| formula | system | functional | remark | ZPE-uncorrected reaction energy (electronic energies only) [eV] | reaction free energy at 200 °C with each gas at 1 bar [eV] | reaction free energy at 300 °C with each gas at 1 bar [eV] | reaction free energy at 400 °C with each gas at 1 bar [eV] |
|---|---|---|---|---|---|---|---|
| reaction Ni(CH2CHCH2)Cp(g) + 1/3 HCHO(g) → Ni(s) + 5/3 CpH(g) + 1/3 H2O(g) | - | r2SCAN+rVV10//rev-vdW-DF2 | this method missed its lab check, putting depositions too far uphill | -0.51 | -0.94 | -1.03 | -1.12 |
| reaction 11/8 Mo5Si3(s) + MoOCl4(g) → 21/8 Mo3Si(s) + 1/2 SiO2(s) + SiCl4(g) | - | optB88-vdW//rev-vdW-DF2 | this method missed its lab check, putting depositions too far uphill | -3.27 | -3.03 | -2.99 | -2.94 |
| Mo(PF₃)₆(g) + 2 SiCl₄(g) + 4 H₂(g) → MoSi₂(s) + 6 PF₃(g) + 8 HCl(g) | - | optB88-vdW//rev-vdW-DF2 | this method missed its lab check, putting depositions too far uphill | 8.30 | 2.31 | 1.14 | 0.00 |
| reaction 5 MoBr4(g) + 29/3 SiH3CH3(g) → Mo5Si3(s) + 20/3 SiBr3CH3(g) + 13 H2(g) + 3 CH4(g) | - | RPBE//rev-vdW-DF2 | this method missed its lab check, putting depositions too far uphill | -13.42 | -16.30 | -16.85 | -17.41 |
| the reaction MoCl5(g) + 5/2 CH3OH(g) → Mo(s) + 5/2 HCHO(g) + 5 HCl(g) | - | rev-vdW-DF2 | this method missed its lab check, putting depositions too far uphill | 3.58 | 0.43 | -0.09 | -0.61 |
| the reaction Ni(CH2CHCH2)Cp(g) → Ni(s) + 11/2 C(s) + 5/2 CH4(g) | - | RPBE//rev-vdW-DF2 | this method missed its lab check, putting depositions too far uphill | -3.59 | -4.31 | -4.45 | -4.57 |
| reaction 12 HfCpCl3(g) + 4 NH3(g) → Hf3N4(s) + 9 HfCl4(g) + 12 CpH(g) | - | rev-vdW-DF2 | this method missed its lab check, putting depositions too far uphill | 8.17 | 3.98 | 3.30 | 2.65 |
| reaction W((CH3)3CN)2(N(CH3)2)2(g) + CH3CH2OH(g) → W(s) + 2 CH3NCH2(g) + CH3CHO(g) + 2 CH3CN(g) + 4 CH4(g) | - | r2SCAN+rVV10//rev-vdW-DF2 | this method missed its lab check, putting depositions too far uphill | 4.07 | -1.74 | -2.80 | -3.85 |
| the reaction 2 Mo((CH3)3CN)2(N(CH3)2)2(g) + 12 (CH3)3CNH2(g) → Mo2N(s) + 24 CH3CH2CH3(g) + 19/2 N2(g) | - | RPBE//rev-vdW-DF2 | this method missed its lab check, putting depositions too far uphill | -11.78 | -27.71 | -30.69 | -33.62 |
| reaction 3 Ni(CH2CHCH2)2(g) + AlCl3(g) + 9/2 H2(g) → Ni3Al(s) + 6 CH3CHCH2(g) + 3 HCl(g) | - | rev-vdW-DF2 | this method missed its lab check, putting depositions too far uphill | -3.69 | -4.20 | -4.43 | -4.64 |
| reaction Rh(EtCp)(CO)2(g) + 0.4565 (CH3)3CNH2(g) → Rh(s) + 1.196 cyclo[C(CHCH3)CHCHCHCH](g) + 2 HCHO(g) + 0.4565 HCN(g) | - | rev-vdW-DF2 | this method missed its lab check, putting depositions too far uphill | 3.61 | 1.72 | 1.38 | 1.05 |
| process that consumes ZrI₄(g) and 3 SiH₃CH₃(g) to deposit ZrSi₂(s) and evolve SiI₄(g), 3 H₂(g) and 3 CH₄(g) | - | r2SCAN+rVV10//rev-vdW-DF2 | this method missed its lab check, putting depositions too far uphill | -0.49 | -1.66 | -1.91 | -2.16 |
| reaction TaCp(CO)4(g) + 2 SiH4(g) → TaSi2(s) + 5/2 C2H4(g) + 4 CO(g) + 3/2 H2(g) | - | RPBE//rev-vdW-DF2 | this method missed its lab check, putting depositions too far uphill | 1.58 | -1.82 | -2.52 | -3.22 |
| the reaction Ru(CH2CHCHCH2)(PhEt)(g) + 26/3 O3(g) → Ru(s) + 12 CO2(g) + 6 H2(g) + 2 H2O(g) | PhEt: ethylbenzene | r2SCAN+rVV10//rev-vdW-DF2 | this method missed its lab check, putting depositions too far uphill | -66.94 | -73.94 | -75.26 | -76.58 |
| reaction Al(CH3)3(g) + 1/4 [CuCl]4(g) → Cu(s) + Al(CH3)2Cl(g) + CH3(g) | - | r2SCAN+rVV10//rev-vdW-DF2 | this method missed its lab check, putting depositions too far uphill | 0.16 | -0.37 | -0.46 | -0.56 |
| reaction 5 Ti(CH₃CH(CH₃)O)4(g) + 3 Si₂H₆(g) -> Ti₅Si₃(s) + 20 CH₃C(CH₃)O(g) + 13 H₂(g) + 3 SiH₄(g), per formula unit of Ti₅Si₃ | - | rev-vdW-DF2 | this method missed its lab check, putting depositions too far uphill | 28.99 | 5.28 | 1.10 | -3.07 |
| reaction Hf(N(CH3)2)3Cp(g) + 2 SiH3Cl(g) → HfSi(s) + SiCl2(g) + 4 C2H4(g) + 3 HCN(g) + 5 H2(g) | - | r2SCAN+rVV10//rev-vdW-DF2 | this method missed its lab check, putting depositions too far uphill | 10.57 | 2.70 | 1.28 | -0.14 |
| reaction Ni(EtCp)2(g) + SiH3Cl(g) → NiSi(s) + 2 cyclo[C(CHCH3)CHCHCHCH](g) + 2 H2(g) + HCl(g) | - | rev-vdW-DF2 | this method missed its lab check, putting depositions too far uphill | 0.98 | -1.24 | -1.63 | -2.03 |
| reaction 5 TaI5(g) + 6 NH3(g) → Ta5N6(s) + 9 H2(g) + 25/2 I2(g) | - | optB88-vdW//rev-vdW-DF2 | this method missed its lab check, putting depositions too far uphill | 8.33 | 1.03 | -0.05 | -1.14 |
| the reaction Cu(dmap)2(g) + [AlCl3]2(g) + 3 H2(g) → CuAl2(s) + Hdmap(g) + CH3N(CH3)CH2C(CH3)O(g) + 6 HCl(g) | Hdmap: 1-dimethylamino-2-propanol, dmap: 1-dimethylamino-2-propoxide | r2SCAN+rVV10//rev-vdW-DF2 | this method missed its lab check, putting depositions too far uphill | 6.87 | 4.28 | 3.76 | 3.24 |
| balanced reaction TiI₄(g) + 4/3 (CH₃)₂NNH₂(g) → TiN(s) + 4/3 CH₃NCH₂(g) + 1/6 N₂(g) + 4 HI(g) | - | r2SCAN+rVV10//rev-vdW-DF2 | this method missed its lab check, putting depositions too far uphill | 1.68 | -1.01 | -1.44 | -1.87 |
| reaction 2 RuAl(s) + Al(CH3CH(CH2)CH3)3(g) → Ru2Al3(s) + 21/4 C(s) + 27/4 CH4(g) | - | r2SCAN+rVV10//rev-vdW-DF2 | this method missed its lab check, putting depositions too far uphill | -3.66 | -7.48 | -8.19 | -8.87 |
| the reaction Ti(CH3)2Cp2(g) + 31/3 SiH2Cl2(g) → TiSi2(s) + 25/3 SiCl2(g) + 6 C2H4(g) + 13/3 H2(g) + 4 HCl(g) | - | r2SCAN+rVV10//rev-vdW-DF2 | this method missed its lab check, putting depositions too far uphill | 18.83 | 10.47 | 8.80 | 7.15 |
| the reaction Ru(CO)5(g) + Al(CH3)3(g) → RuAl(s) + 3/2 C2H6(g) + 5 CO(g) | - | rev-vdW-DF2 | this method missed its lab check, putting depositions too far uphill | 1.22 | -1.52 | -2.06 | -2.59 |
| reaction 4 Pt(s) + B2H6(g) → 2 Pt2B(s) + 3 H2(g) | - | rev-vdW-DF2 | not checked against measurements | -1.13 | -2.63 | -2.86 | -3.10 |
| reaction Co(acac)3(g) + 2 SiH2I2(g) → CoSi2(s) + 3 CH3CCH(g) + 6 CO(g) + 9/2 H2(g) + 4 HI(g) | acac: acetylacetonate | r2SCAN+rVV10//rev-vdW-DF2 | this method missed its lab check, putting depositions too far uphill | 17.85 | 5.78 | 3.65 | 1.52 |
| reaction 2 Ni(dmap)2(g) + SiH3CH3(g) → Ni2Si(s) + 2 Hdmap(g) + 2 CH3N(CH3)CH2C(CH3)O(g) + 3/2 H2(g) + CH3(g) | Hdmap: 1-dimethylamino-2-propanol, dmap: 1-dimethylamino-2-propoxide | RPBE//rev-vdW-DF2 | this method missed its lab check, putting depositions too far uphill | -0.65 | -4.19 | -4.86 | -5.53 |